Simulation summary

Q: What does r2SCAN give for hexagonal IrMg35 in No. 187?
A: The magnetization M is 0.0 Bohr magnetons per atom.

Task: estimate the r2SCAN result for Rb2Cu2HfTe4 in P42/mcm.
Answer: volumetric mass density 5.67 g cm⁻³, energy above the lowest-energy combination of other phases -12 meV per atom and energy of cohesion 3.61 eV per atom

Task: estimate the r2SCAN result for WSi2N4 in P63/mmc.
Answer: volumetric mass density 6.71 g cm⁻³, energy above the lowest-energy combination of other phases -74 meV per atom and energy of cohesion 6.32 eV per atom

Q: What does r2SCAN give for monoclinic GeSi6N4 in No. 4?
A: The volumetric mass density is 3.11 g cm⁻³, the energy above the lowest-energy combination of other phases is 153 meV per atom and the energy of cohesion is 5.30 eV per atom.

Q: What does r2SCAN give for trigonal Ag20Co18Ge3 in No. 147?
A: The heat of formation is 0.1 eV per atom.

Q: What does r2SCAN give for Sr7Ru12O36(O2)2 in P-1?
A: The largest site-resolved magnetic moment is 1.41 μ_B, the volume magnetization μ0M is 0.00 T and the energy of the lowest non-ferromagnetic order relative to the ferromagnetic state is -202 meV per magnetic atom.

Q: What does r2SCAN give for Li12Mg3Hf2Zr7N18 in C2/m?
A: The rigidity modulus is 125 GPa and the Young's modulus of elasticity is 296 GPa.

Task: estimate the HSE06 result for RbGdSi(CN2)4 in I-4.
Answer: computed min. direct gap 5.72 eV